Simulation summary

When an O atom (bonded to 1 In and 2 Ga; 3.97 Å from the defect) at interstitial H (charge -1; as H on metal; nearest metals In at 1.8 Å, Zn at 2.1 Å, In at 2.8 Å, Ga at 3.1 Å and Zn at 3.3 Å) in a-InGaZnO₄ obtained at a quenching rate of 270 K ps⁻¹ is calculated with r2SCAN (remark: not checked against measurements; a learned potential made the glass; usually not the lowest form at this charge; includes a lasting rearrangement of the glass; without the cell's charged background, about 0.2 eV higher per unit of positive charge; with the core hole its sign may differ), the ΔEB(O 1s, initial state) with respect to the pristine-film O average is -0.03 eV and the O 1s binding energy shift in the initial-state approximation, relative to the same atom without the defect is -0.01 eV.